DFT results

1. Na2CaH2Cl2 [P4/mmm, tetragonal]: PBE+D3(BJ) (remark: doubtful: the cell is unstable against strain in DFT) second-order elastic constant C11 56.56 GPa, second-order elastic constant C12 7.31 GPa, second-order elastic constant C13 0.17 GPa, second-order elastic constant C33 17.57 GPa, second-order elastic constant C44 -7.11 GPa
2. MoTaN2 [P-6m2, hexagonal]: PET-MAD-S 1.6 (machine-learned potential) formation energy per atom -0.73 eV/atom